DFT results

MS0 gives AgCaGaMg in F-43m a heat of formation of -0.30 eV/atom.